DFT results

the reaction Pt(CH3)2(CO)2* → Pt(CH3)(CO)2* + CH3* on Si-terminated PtSi(011) (axes b < a < c) precovered with 15.8 Si per nm², 1.58 nm² cell by rev-vdW-DF2 (remark: the barrier may be too high, as the path starts above the reactants' lowest state; the surface itself rearranges; the search may have missed a lower arrangement of the layer) -> Pt–C distance in the transition state, breaking bond 2.27 Å, rigid-slab imaginary frequency at the first-order saddle point, given as a positive number 116 cm-1, net Bader charge of the adsorbate at the transition state -0.90 e, zero-point energy correction to the forward activation energy -0.04 eV
InGaZnO4 (amorphous, quench rate = 3 K/ps), O atom (bonded to 1 In and 2 Ga; 2.59 Å from the defect) at an O vacancy with one H 3.4 Å away (charge -1; as H on metal; the missing O was bonded to 2 Ga and 2 Zn; the metals nearest to the vacant site are Zn at 1.3 Å, Zn at 1.6 Å, Ga at 2.3 Å, In at 2.8 Å and Ga at 3.2 Å) by DFT (r2SCAN) (remark: not checked against measurements; a learned potential made the glass; it may ionize in a larger cell; metals trap two of the electrons, and in HSE06 such forms are almost never as stable as charge +1; without the cell's charged background, about 0.2 eV higher per unit of positive charge; with the core hole its sign may differ) -> initial-state O 1s core-level binding energy shift relative to the O average in the defect-free film -0.55 eV, initial-state O 1s core-level binding energy shift relative to the same atom in the defect-free structure -0.22 eV